Simulation summary

NbAl3 in contact with AlP(001) | r2SCAN with HSE06 band edges (remark: this method failed its lab check) | electron barrier: -0.01 eV | hole barrier: 2.27 eV